Calculated properties

crystal  space group  functional  result
Zn₆Cu₅Mn  Immm, no. 71  r2SCAN meta-GGA  principal EFG component Vzz at the Mn site -1.59 ×10²¹ V/m²; η of the EFG at Mn 0.92; magnitude of e²qQ/h at the Mn site 12.7 MHz; highest Mn NQR frequency 3.40 MHz
ZrAg₃F₇  Cm, no. 8  r2SCAN meta-GGA  principal EFG component Vzz at the Zr site 2.49 ×10²¹ V/m²; η of the EFG at Zr 0.67; magnitude of e²qQ/h at the Zr site 10.6 MHz; highest Zr NQR frequency 2.97 MHz
Rb2Hg2TeO6  C2/m  r2SCAN meta-GGA  principal EFG component Vzz at the Rb site -9.39 ×10²¹ V/m²; η of the EFG at Rb 0.39; magnitude of e²qQ/h at the Rb site 30.3 MHz; highest Rb NQR frequency 15.5 MHz; principal EFG component Vzz at the Te site 7.06 ×10²¹ V/m²; η of the EFG at Te 0.39
Na2LiLaI6  R3  r²SCAN+rVV10  principal EFG component Vzz at the Li site 0.00 ×10²¹ V/m²; principal EFG component Vzz at the La site -0.65 ×10²¹ V/m²; η of the EFG at La 0.00; magnitude of e²qQ/h at the La site 3.23 MHz; highest La NQR frequency 0.692 MHz
InZrHf₂C  P4/mmm, no. 123  r2SCAN meta-GGA  principal EFG component Vzz at the Hf site -58.0 ×10²¹ V/m²; η of the EFG at Hf 0.04; magnitude of e²qQ/h at the Hf site 4727 MHz; highest Hf NQR frequency 1013 MHz; principal EFG component Vzz at the Zr site -22.2 ×10²¹ V/m²; η of the EFG at Zr 0.00
HfTa4Mo  C2/m  r2SCAN meta-GGA  principal EFG component Vzz at the Hf site -4.99 ×10²¹ V/m²; η of the EFG at Hf 0.15; magnitude of e²qQ/h at the Hf site 407 MHz; highest Hf NQR frequency 87.0 MHz; principal EFG component Vzz at the Mo site 3.35 ×10²¹ V/m²; η of the EFG at Mo 0.13
HfGd₂S₅  Pnma, no. 62  r2SCAN meta-GGA  principal EFG component Vzz at the Gd site 7.74 ×10²¹ V/m²; η of the EFG at Gd 0.57; magnitude of e²qQ/h at the Gd site 238 MHz; highest Gd NQR frequency 125 MHz; principal EFG component Vzz at the Hf site -11.5 ×10²¹ V/m²; η of the EFG at Hf 0.70
barite-type CrPbO₄  -  r2SCAN meta-GGA  principal EFG component Vzz at the Pb site 17.8 ×10²¹ V/m²; η of the EFG at Pb 0.50; principal EFG component Vzz at the Cr site -1.38 ×10²¹ V/m²; η of the EFG at Cr 0.60; magnitude of e²qQ/h at the Cr site 5.00 MHz; highest Cr NQR frequency 2.64 MHz